Simulation summary

low-density a-InGaZnO4 (ρ = 5.53 g/cm³), O atom (bonded to 3 In and 1 Zn; 2.51 Å from the defect) at interstitial H (charge -1; as H on metal; nearest metals In at 1.8 Å, In at 2.0 Å, In at 3.3 Å, Zn at 3.4 Å and Ga at 3.4 Å); r2SCAN (remark: not checked against measurements; a learned potential made the glass; usually not the lowest form at this charge; without the cell's charged background, about 0.2 eV higher per unit of positive charge; with the core hole its sign may differ); initial-state ΔBE(O 1s) vs. the O mean in the defect-free film -0.05 eV; O 1s BE shift (initial state only, same atom, defective minus pristine) -0.10 eV